First-principles data

1. Sr3NiAl3Ge2 in P-62m: DFT (PBEsol) formation energy -0.42 eV per atom